{"formula": "LaAc3O9", "sg": "#2", "xc": "HSE06", "E_f [eV atom⁻¹]": -2.65}
{"formula": "CsTi9Al2Bi3", "sg": "P-3m1", "xc": "r²SCAN+rVV10", "theoretical density [g cm⁻³]": 6.34, "E_hull (compound itself excluded from the hull) [meV per atom]": 11, "cohesive energy (E_coh) [eV atom⁻¹]": 4.34, "DOS(EF) [per eV per atom]": 0.43}
{"formula": "ZnBe3Mg4H16", "sg": "#6", "xc": "HSEsol", "calculated minimum direct band gap [eV]": 4.71, "theoretical density [g cm⁻³]": 1.57, "E_hull (compound itself excluded from the hull) [meV per atom]": 18}
{"formula": "Ru4Cu3O12", "sg": "#204", "case": "vacancy: Cu", "xc": "two-component LDA", "fraction of the positron density within 2 Å of the Cu vacancy [%]": 46}